Relaxed structures from a DFT study of these cases:
- bulk polar (Pca21) Hf0.5Zr0.5O2; ordered alloy, stress-free
- bulk bcc Mo; stress-free
- a shorted capacitor of polar (Pca21) Hf0.5Zr0.5O2 (001) between Mo(110) electrodes; 8 cation planes thick, ordered alloy, bcc Mo strained to fit the film, abrupt single-domain model

They can include metastable forms, forms that only their symmetry keeps from distorting, and reference structures, such as a clean host or a free molecule. Many lattices were held, and may come from another functional. Learned potentials proposed many of the starting structures, and made any amorphous part.

A periodic stack of film and electrode (24 Hf, 44 Mo, 96 O, 11 Ti and 24 Zr atoms), relaxed in r2SCAN+rVV10 with its third lattice vector free:
199
Lattice="5.2453 0 0 0.0046 15.1053 0 -1.6953 -0.085 31.5769" pbc="T T T"
Hf 5.139 5.002 0.015
O 0.848 1.557 0.596
O 3.436 5.999 0.631
O 3.427 11.039 0.664
O 3.539 0.998 0.825
O 0.871 6.565 0.842
O 0.801 11.606 0.759
O 1.453 3.94 1.043
O 4.035 8.59 1.129
O 1.395 9.059 1.144
O 4.086 3.614 1.182
O 4.04 13.621 1.172
O 1.399 14.1 1.176
Hf 0.182 2.535 2.359
Zr 2.75 5.006 2.387
Hf 0.171 7.685 2.442
Zr 2.786 10.047 2.392
Hf 0.187 12.684 2.428
Zr 2.816 15 2.459
O 1.918 1.591 3.167
O 4.51 6.018 3.188
O 1.891 6.637 3.248
O 4.547 11.041 3.22
O 1.927 11.696 3.221
O 4.552 0.969 3.278
O 1.147 3.941 3.626
O 3.785 3.655 3.684
O 3.832 8.676 3.689
O 1.202 9.023 3.704
O 3.866 13.681 3.735
O 1.216 14.043 3.733
Zr 2.474 2.604 4.929
Hf -0.168 4.962 4.912
Zr 2.472 7.655 4.966
Hf -0.159 10.006 4.957
Zr 2.472 12.681 4.989
Hf -0.145 15.023 4.995
O 3.348 0.93 5.737
O 3.358 5.968 5.717
O 0.711 6.62 5.733
O 3.351 11 5.729
O 0.733 1.578 5.758
O 0.721 11.662 5.763
O 4.068 3.602 6.224
O 1.421 3.967 6.203
O 4.058 8.644 6.235
O 1.412 9.007 6.24
O 4.057 13.673 6.275
O 1.417 14.039 6.275
Hf 0.178 2.623 7.481
Zr 2.796 4.968 7.471
Hf 0.169 7.646 7.478
Zr 2.788 10.009 7.496
Hf 0.181 12.692 7.516
Zr 2.799 15.051 7.515
O 1.919 6.656 8.226
O 4.547 0.966 8.298
O 1.914 1.621 8.269
O 4.539 5.99 8.276
O 4.547 11.031 8.276
O 1.919 11.696 8.273
O 3.847 3.611 8.77
O 1.208 3.979 8.77
O 3.847 8.652 8.759
O 1.203 9.009 8.767
O 3.855 13.691 8.807
O 1.212 14.051 8.815
Zr 2.478 2.612 10.036
Hf -0.161 4.95 10.02
Zr 2.472 7.639 10.005
Hf -0.151 9.998 10.018
Zr 2.473 12.691 10.051
Hf -0.155 15.034 10.051
O 3.351 0.928 10.82
O 0.727 1.582 10.832
O 3.341 5.953 10.778
O 0.714 6.615 10.785
O 3.344 10.994 10.761
O 0.728 11.652 10.849
O 4.063 3.594 11.319
O 1.414 3.958 11.321
O 4.055 8.639 11.275
O 1.41 8.986 11.288
O 4.066 13.674 11.352
O 1.423 14.043 11.363
Hf 0.156 7.638 12.533
Zr 2.773 10.01 12.527
Hf 0.191 2.61 12.571
Zr 2.797 4.982 12.559
Hf 0.204 12.708 12.593
Zr 2.819 15.048 12.605
O -0.703 5.964 13.33
O 1.889 6.645 13.321
O 4.508 11.055 13.319
O -0.681 0.945 13.402
O 1.93 1.623 13.361
O 1.911 11.687 13.384
O 3.839 8.633 13.778
O 1.197 9.039 13.81
O 3.868 3.576 13.86
O 1.232 3.991 13.882
O 3.894 13.66 13.914
O 1.258 14.074 13.934
Hf -0.219 10.011 15.031
Hf -0.24 4.896 15.113
Zr 2.354 7.713 15.107
Zr 2.415 2.688 15.161
Zr 2.412 12.706 15.199
Hf -0.184 14.982 15.155
O 3.682 6.304 15.902
O 1.101 1.251 16.021
O 3.752 1.311 16.044
O 0.969 6.334 15.987
O 0.986 11.391 15.969
O 3.686 11.359 16.101
O 3.763 8.889 16.213
O 1.018 8.861 16.339
O 1.109 3.814 16.443
O 3.74 3.822 16.412
O 1.163 13.832 16.541
O 3.818 13.892 16.455
Hf -0.181 2.391 17.381
Zr 2.334 5.434 17.42
Hf -0.367 7.505 17.35
Hf -0.236 12.407 17.425
Zr 2.488 0.127 17.595
Zr 2.486 9.825 17.595
O -0.915 0.809 18.572
O 1.625 1.971 18.561
O 3.942 6.105 18.648
O 4.048 10.823 18.698
O 1.327 11.664 18.717
O -0.806 3.517 18.931
Ti 2.725 7.661 19.73
Ti 3.448 2.097 20.034
Ti 0.312 6.352 20.003
Ti -0.229 9.167 19.957
Ti 1.767 13.275 19.968
Ti 1.052 0.787 20.136
Ti 0.841 3.542 20.094
Ti 3.304 4.83 20.12
Ti 4.151 14.458 20.055
Ti 2.311 10.535 20.182
Ti -0.467 11.839 20.224
Mo -0.216 1.521 22.239
Mo 2.199 2.882 22.25
Mo 1.767 5.67 22.217
Mo -1.094 7.024 22.184
Mo 1.283 8.368 22.189
Mo 3.685 9.729 22.229
Mo 2.666 0.138 22.261
Mo -0.626 4.273 22.265
Mo 0.847 11.126 22.295
Mo 3.203 12.53 22.272
Mo 0.322 13.881 22.273
Mo 1.253 0.846 24.431
Mo 3.637 2.217 24.417
Mo 0.797 3.585 24.396
Mo 3.18 4.972 24.388
Mo 0.318 6.339 24.394
Mo 2.703 7.711 24.386
Mo -0.144 9.057 24.384
Mo 2.245 10.423 24.407
Mo -0.634 11.798 24.41
Mo 1.757 13.196 24.408
Mo -1.114 14.59 24.407
Mo 2.688 0.161 26.607
Mo -0.168 1.552 26.625
Mo 2.218 2.869 26.634
Mo -0.658 4.246 26.575
Mo 1.733 5.629 26.587
Mo -1.098 7.056 26.612
Mo 1.276 8.394 26.601
Mo 3.649 9.742 26.637
Mo 0.792 11.105 26.562
Mo 3.2 12.505 26.559
Mo 0.326 13.868 26.563
Mo 0.418 6.301 28.622
Mo 1.727 13.092 28.603
Mo -1.013 14.597 28.608
Mo 3.216 4.959 28.669
Mo 2.181 10.537 28.696
Mo 0.724 3.493 28.78
Mo 2.657 7.611 28.848
Mo -0.17 9.233 28.815
Mo -0.723 11.795 28.816
Mo 1.328 0.726 28.852
Mo 3.515 2.068 28.886
O -0.35 4.952 30.046
O 2.443 3.644 30.18
O 1.693 9.113 30.199
O -0.982 13.355 30.338
O -1.07 8.235 30.405
O 1.611 14.251 30.379
Hf 3.375 14.905 31.447
Zr 0.92 2.431 31.504
Zr 0.754 7.564 31.455
Hf 3.391 9.92 31.487
Zr 0.741 12.617 31.465

A periodic stack of film and electrode (24 Hf, 44 Mo, 96 O, 11 Ti and 24 Zr atoms), relaxed in r2SCAN+rVV10 with its third lattice vector free:
199
Lattice="5.2453 0 0 0.0046 15.1053 0 -2.4673 -7.1203 31.6532" pbc="T T T"
Zr 2.54 2.507 0.023
Hf 5.021 4.961 0.012
O 3.336 5.946 0.658
O 0.696 6.657 0.686
O 3.491 11.025 0.675
O 0.858 11.658 0.683
O 3.417 0.909 0.835
O 0.794 1.534 0.769
O 4.032 8.589 1.049
O 1.398 3.977 1.067
O 1.423 14.051 1.125
O 4.04 3.54 1.219
O 1.402 9.059 1.159
O 4.071 13.657 1.213
Zr 2.797 -0.101 2.539
Hf 0.175 2.556 2.492
Zr 2.77 4.941 2.488
Hf 0.161 7.65 2.456
Zr 2.816 10.018 2.457
Hf 0.208 12.676 2.472
O 4.541 5.948 3.149
O 1.909 6.665 3.137
O 1.937 1.621 3.206
O 4.598 10.98 3.169
O 1.963 11.702 3.17
O 4.561 0.907 3.259
O 3.849 3.584 3.734
O 1.205 3.977 3.686
O 3.861 8.619 3.669
O 1.226 9.016 3.703
O 3.884 13.626 3.749
O 1.222 14.037 3.73
Hf -0.161 -0.106 5.045
Zr 2.467 2.585 5.031
Hf -0.172 4.935 4.993
Zr 2.457 7.63 4.991
Hf -0.146 9.973 4.995
Zr 2.475 12.66 5.038
O 3.314 5.905 5.645
O 3.317 0.861 5.696
O 0.691 1.607 5.712
O 0.687 6.649 5.666
O 3.332 10.935 5.664
O 0.7 11.669 5.706
O 1.384 3.981 6.242
O 4.038 8.593 6.232
O 1.395 9.006 6.243
O 1.392 -1.068 6.274
O 4.036 3.565 6.262
O 4.035 13.621 6.284
Hf 0.18 2.607 7.541
Zr 2.802 4.944 7.536
Hf 0.18 7.636 7.518
Zr 2.804 9.975 7.533
Hf 0.188 12.675 7.55
Zr 2.804 -0.086 7.568
O 4.588 0.883 8.21
O 1.955 1.651 8.181
O 4.578 5.924 8.189
O 1.951 6.682 8.161
O 4.575 10.965 8.222
O 1.953 11.7 8.203
O 3.886 -1.476 8.806
O 1.236 -1.061 8.803
O 3.88 3.565 8.787
O 1.237 3.987 8.783
O 3.879 8.599 8.776
O 1.235 9.014 8.776
Hf -0.161 -0.101 10.077
Zr 2.458 2.596 10.073
Hf -0.168 4.93 10.056
Zr 2.46 7.616 10.055
Hf -0.154 9.961 10.05
Zr 2.476 12.666 10.08
O 3.293 0.839 10.673
O 0.669 1.634 10.7
O 3.297 5.882 10.675
O 0.665 6.669 10.689
O 3.338 10.939 10.737
O 0.705 11.66 10.769
O 4.029 -1.487 11.337
O 1.388 -1.068 11.319
O 4.017 3.554 11.317
O 1.368 3.989 11.314
O 4.031 8.597 11.312
O 1.385 9.008 11.312
Hf 0.194 -2.43 12.594
Zr 2.803 -0.067 12.598
Hf 0.183 2.612 12.584
Zr 2.804 4.931 12.596
Hf 0.179 7.633 12.569
Zr 2.802 9.959 12.582
O 1.988 1.696 13.14
O 1.971 6.714 13.143
O -0.617 0.835 13.152
O -0.645 5.896 13.176
O 1.964 11.687 13.27
O -0.695 10.989 13.358
O 1.258 -1.063 13.827
O 3.894 3.535 13.844
O 1.245 4.006 13.849
O 3.88 8.601 13.849
O 3.917 -1.481 13.868
O 1.238 9.024 13.86
Zr 2.532 -2.454 15.1
Hf -0.166 -0.075 15.072
Zr 2.416 2.632 15.121
Hf -0.205 4.937 15.098
Zr 2.415 7.562 15.088
Hf -0.185 9.919 15.124
O 3.257 0.826 15.532
O 0.625 1.684 15.565
O 3.211 5.806 15.56
O 0.605 6.692 15.669
O 0.827 -3.519 15.81
O 3.517 11.066 16.026
O 1.394 -1.087 16.285
O 3.95 3.53 16.4
O 1.243 4.051 16.411
O 3.921 8.573 16.371
O 1.318 8.962 16.447
O -1.231 -1.438 16.479
Hf 0.291 -2.418 17.49
Zr 2.772 0.056 17.548
Hf 0.149 2.621 17.586
Hf 0.09 7.673 17.643
Zr 2.787 4.796 17.673
Zr 2.749 9.857 17.659
O 2.073 1.947 17.835
O -0.572 0.784 17.932
O -1.083 6.146 18.052
O 1.831 -3.577 18.369
O 1.515 6.348 18.401
O 1.248 -1.032 18.723
Mo 2.095 2.312 19.979
Mo 0.786 10.369 20.031
Mo 3.131 -3.285 20.14
Mo -0.44 0.855 20.064
Mo 1.502 4.954 20.143
Mo 1.378 7.708 20.125
Mo -0.826 3.587 20.175
Mo -1.164 6.338 20.169
Mo -1.496 9.036 20.151
Mo 0.103 -1.928 20.329
Mo 2.533 -0.529 20.335
Mo -0.716 -4.007 22.302
Mo 1.649 -2.637 22.328
Mo -1.226 -1.224 22.343
Mo 1.13 0.206 22.302
Mo -1.723 1.552 22.276
Mo 0.683 2.897 22.268
Mo 3.041 4.277 22.293
Mo 0.21 5.663 22.297
Mo 2.609 7.007 22.302
Mo -0.222 8.385 22.302
Mo 2.138 9.768 22.28
Mo 0.691 -4.678 24.483
Mo 3.08 -3.302 24.491
Mo 0.227 -1.915 24.489
Mo 2.585 -0.525 24.492
Mo -0.275 0.85 24.468
Mo 2.11 2.234 24.459
Mo -0.75 3.602 24.465
Mo 1.628 4.956 24.486
Mo -1.227 6.324 24.504
Mo 1.161 7.693 24.493
Mo -1.691 9.043 24.505
Mo 2.09 -5.368 26.631
Mo -0.734 -3.974 26.628
Mo 1.663 -2.589 26.649
Mo 1.231 0.152 26.624
Mo -1.655 1.533 26.593
Mo 0.693 2.903 26.639
Mo -1.169 -1.223 26.653
Mo 3.043 4.273 26.668
Mo 0.147 5.643 26.675
Mo 2.517 6.978 26.7
Mo -0.319 8.361 26.682
Ti -0.13 0.901 28.709
Ti 2.276 2.155 28.744
Ti -1.854 -6.053 28.81
Ti 0.697 -4.687 28.76
Ti -2.141 -3.313 28.771
Ti 2.779 -0.541 28.81
Ti -0.77 3.535 28.85
Ti 0.28 -1.884 28.896
Ti 1.522 4.823 28.867
Ti 0.955 7.572 28.911
Ti -1.526 6.276 28.958
O -1.027 -4.637 29.954
O 1.713 -6.029 30.061
O -1.466 -1.863 30.058
O -1.476 1.622 30.139
O 1.315 -3.268 30.23
O 1.925 6.306 30.266
Zr -0.033 0.488 31.647
Hf 2.694 2.926 31.623
Zr 0.089 5.566 31.632
Hf 2.61 7.912 31.635
